compound  case  functional  remark  result
Al-terminated C15 Al2Y(100) with a flat, clean surface  primitive surface mesh  r²SCAN + Boltzmann transport  this method missed its lab check on pure metals  surface diffuseness 1 − p (0 = fully specular) 0.397; resistivity increase due to surface scattering times film thickness, per surface, for thick films, averaged over the direction of current flow 12.34 μΩ cm nm; single-surface contribution to Δρ·d in a thick film with current along the better-conducting of two orthogonal in-plane axes 11.11 μΩ cm nm; surface-scattering resistivity contribution times thickness, per surface of a thick film, with current along the more resistive of two perpendicular in-plane directions 13.57 μΩ cm nm; non-specularity 1 − p of electron scattering, unrelaxed geometry (0 if specular) 0.403; excess resistivity × film thickness per surface, thick-film limit, assuming completely diffuse surface scattering 31.09 μΩ cm nm
Pd/Si-terminated Fe2P-type Pd2Si(0001) with a flat, clean surface  cut with its top layer 1.75 Å above the next (Pd/Si) layer, termination variant 2, primitive surface cell  r²SCAN + Boltzmann transport  this method missed its lab check on pure metals  surface diffuseness 1 − p (0 = fully specular) 0.118; dρ/d(1/t) per surface in the thick-film limit 5.88 μΩ cm nm; non-specularity 1 − p of electron scattering, unrelaxed geometry (0 if specular) 0.100; excess resistivity × film thickness per surface, thick-film limit, assuming completely diffuse surface scattering 49.87 μΩ cm nm
Al-terminated θ-CuAl2(110) with a flat, clean surface  cut with its top layer 1.35 Å above the next (Al) layer, termination variant 1, primitive surface cell  r²SCAN + Boltzmann transport  this method missed its lab check on pure metals  surface diffuseness 1 − p (0 = fully specular) 0.391; resistivity increase due to surface scattering times film thickness, per surface, for thick films, averaged over the direction of current flow 5.12 μΩ cm nm; one surface's contribution to (ρ − ρ_0)d in a thick film with current along [001] 4.13 μΩ cm nm; one surface's contribution to (ρ − ρ_0)d in a thick film with current along [1-10] 6.11 μΩ cm nm; non-specularity 1 − p of electron scattering, unrelaxed geometry (0 if specular) 0.424; excess resistivity × film thickness per surface, thick-film limit, assuming completely diffuse surface scattering 13.10 μΩ cm nm
IrAl(110) in the CsCl structure with 7.9 × 10^14 C atoms/cm², deposited at random and then annealed  mean over 2 configurations, 101 Å² surface unit cell  r²SCAN + Boltzmann transport  this method missed its lab check on pure metals; a wider cell would probably scatter more  surface diffuseness 1 − p (0 = fully specular) 0.475; resistivity increase due to surface scattering times film thickness, per surface, for thick films, averaged over the direction of current flow 20.63 μΩ cm nm; one surface's contribution to (ρ − ρ_0)d in a thick film with current along [001] 14.08 μΩ cm nm; one surface's contribution to (ρ − ρ_0)d in a thick film with current along [1-10] 26.96 μΩ cm nm
C adatom on fcc Al(111), one per surface cell  periodic surface cell of 111 Å²  r²SCAN + Boltzmann transport  this method missed its lab check  surface diffuseness 1 − p (0 = fully specular) 0.673; dρ/d(1/t) per surface in the thick-film limit 6.37 μΩ cm nm; non-specular (diffuse) scattering cross section per defect 21.7 Å²; Δ(ρt) relative to the clean surface, per defect per nm² 2.06 μΩ cm nm
Al-terminated L12 Al3Sc(100) roughened by a half-monolayer strip of its own atoms between two straight steps  distance between step edges ≈ 12.3 Å, surface repeat unit of 100 Å²  LAK + Boltzmann transport  the same calculation in r2SCAN missed its lab check on pure metals  surface diffuseness 1 − p (0 = fully specular) 0.535; resistivity increase due to surface scattering times film thickness, per surface, for thick films, averaged over the direction of current flow 14.39 μΩ cm nm; thick-film resistivity increase times thickness per surface for current along [010], parallel to the steps 8.28 μΩ cm nm; surface-scattering resistivity × thickness per surface of a thick film, for transport across the steps along [001] 20.49 μΩ cm nm
D513 Ni2Al3(11-20) with one adsorbed C atom per cell  periodic surface cell of 135 Å²  r²SCAN + Boltzmann transport  this method missed its lab check on pure metals  surface diffuseness 1 − p (0 = fully specular) 0.538; resistivity increase due to surface scattering times film thickness, per surface, for thick films, averaged over the direction of current flow 16.38 μΩ cm nm; one surface's contribution to (ρ − ρ_0)d in a thick film with current along [0001] 19.09 μΩ cm nm; one surface's contribution to (ρ − ρ_0)d in a thick film with current along [1-100] 13.65 μΩ cm nm; non-specular (diffuse) scattering cross section per defect 61.4 Å²; Δ(ρt) relative to the clean surface, per defect per nm² 18.66 μΩ cm nm
F adatom on CsCl-type ScAl(110), one per surface cell  periodic surface cell of 128 Å²  r²SCAN + Boltzmann transport  this method missed its lab check on pure metals; the bare face reconstructs in this cell  surface diffuseness 1 − p (0 = fully specular) 0.174; resistivity increase due to surface scattering times film thickness, per surface, for thick films, averaged over the direction of current flow 6.58 μΩ cm nm; one surface's contribution to (ρ − ρ_0)d in a thick film with current along [001] 5.64 μΩ cm nm; one surface's contribution to (ρ − ρ_0)d in a thick film with current along [1-10] 7.48 μΩ cm nm; non-specular (diffuse) scattering cross section per defect 17.0 Å²; Δ(ρt) relative to the clean surface, per defect per nm² 6.42 μΩ cm nm
fcc Rh(100) slab with a clean, flat surface  periodic surface cell of 116 Å²  LAK + Boltzmann transport  the same calculation in r2SCAN missed its lab check  surface diffuseness 1 − p (0 = fully specular) 0.440; dρ/d(1/t) per surface in the thick-film limit 2.90 μΩ cm nm; non-specularity 1 − p of electron scattering, unrelaxed geometry (0 if specular) 0.469; excess resistivity × film thickness per surface, thick-film limit, assuming completely diffuse surface scattering 6.60 μΩ cm nm
Si-terminated fluorite CoSi2(111) with a flat, clean surface  (Co) subsurface layer 0.77 Å below the top layer as cut, p(1×1) cell  LAK + Boltzmann transport  the same calculation in r2SCAN missed its lab check on pure metals  surface diffuseness 1 − p (0 = fully specular) 0.293; dρ/d(1/t) per surface in the thick-film limit 5.57 μΩ cm nm; non-specularity 1 − p of electron scattering, unrelaxed geometry (0 if specular) 0.297; excess resistivity × film thickness per surface, thick-film limit, assuming completely diffuse surface scattering 19.05 μΩ cm nm
Al-terminated CsCl-type NiAl(100) roughened by a half-monolayer strip of its own atoms between two straight steps  steps about 14.3 Å apart, 82 Å² surface cell  LAK + Boltzmann transport  the same calculation in r2SCAN missed its lab check on pure metals  surface diffuseness 1 − p (0 = fully specular) 0.508; resistivity increase due to surface scattering times film thickness, per surface, for thick films, averaged over the direction of current flow 5.73 μΩ cm nm; thick-film resistivity increase times thickness per surface for current along [010], parallel to the steps 4.62 μΩ cm nm; surface-scattering resistivity × thickness per surface of a thick film, for transport across the steps along [001] 6.83 μΩ cm nm
fcc Ir(111) with one adsorbed N atom per cell  102 Å² surface cell  r²SCAN + Boltzmann transport  this method missed its lab check  surface diffuseness 1 − p (0 = fully specular) 0.702; dρ/d(1/t) per surface in the thick-film limit 4.12 μΩ cm nm; non-specular (diffuse) scattering cross section per defect 20.1 Å²; Δ(ρt) relative to the clean surface, per defect per nm² 1.18 μΩ cm nm
D513 Cu2Al3(11-20) with one adsorbed N atom per cell  periodic surface cell of 142 Å²  r²SCAN + Boltzmann transport  this method missed its lab check on pure metals; a wider cell would probably scatter more  surface diffuseness 1 − p (0 = fully specular) 0.607; resistivity increase due to surface scattering times film thickness, per surface, for thick films, averaged over the direction of current flow 17.26 μΩ cm nm; one surface's contribution to (ρ − ρ_0)d in a thick film with current along [0001] 21.37 μΩ cm nm; one surface's contribution to (ρ − ρ_0)d in a thick film with current along [1-100] 13.12 μΩ cm nm; non-specular (diffuse) scattering cross section per defect 42.8 Å²; Δ(ρt) relative to the clean surface, per defect per nm² 12.16 μΩ cm nm
adatom-roughened NiSi(010) (MnP prototype, host atoms on random lattice sites, θ = 0.75 ML)  mean over 2 configurations, 114 Å² surface unit cell  LAK + Boltzmann transport  the same calculation in r2SCAN missed its lab check on pure metals  surface diffuseness 1 − p (0 = fully specular) 0.885; resistivity increase due to surface scattering times film thickness, per surface, for thick films, averaged over the direction of current flow 19.26 μΩ cm nm; one surface's contribution to (ρ − ρ_0)d in a thick film with current along [100] 15.08 μΩ cm nm; one surface's contribution to (ρ − ρ_0)d in a thick film with current along [001] 23.44 μΩ cm nm
O/Cu(110) (fcc Cu) at 3.7 O atoms/nm² after random deposition and annealing  mean over 2 configurations, 108 Å² surface unit cell  r²SCAN + Boltzmann transport  this method missed its lab check  surface diffuseness 1 − p (0 = fully specular) 0.626; resistivity increase due to surface scattering times film thickness, per surface, for thick films, averaged over the direction of current flow 8.24 μΩ cm nm; one surface's contribution to (ρ − ρ_0)d in a thick film with current along [1-10] 7.95 μΩ cm nm; one surface's contribution to (ρ − ρ_0)d in a thick film with current along [001] 8.53 μΩ cm nm
RhAl(110) in the CsCl structure with 8.0 × 10^14 F atoms/cm², deposited at random and then annealed  mean over 2 configurations, 100 Å² surface unit cell  r²SCAN + Boltzmann transport  this method missed its lab check on pure metals; a wider cell would probably scatter more  surface diffuseness 1 − p (0 = fully specular) 0.373; resistivity increase due to surface scattering times film thickness, per surface, for thick films, averaged over the direction of current flow 10.56 μΩ cm nm; one surface's contribution to (ρ − ρ_0)d in a thick film with current along [001] 12.97 μΩ cm nm; one surface's contribution to (ρ − ρ_0)d in a thick film with current along [1-10] 8.18 μΩ cm nm